[HSE06-D3//r2SCAN+rVV10] AlMe3 adsorbed on dried amorphous SiO2, with strained, exposed Si and 1.4 free OH per nm², coverage 0.69 per nm², intact (remark: the same calculation in r2SCAN+rVV10 missed its lab check; partly dissociated, with a bond stretched by over 18%; one small patch, and a learned potential made the glass; the surface is metastable, as it has a lower form; at best metastable, as a reacted form is lower in r2SCAN+rVV10): adsorption energy (against half a free Al2Me6 molecule) = -1.00 eV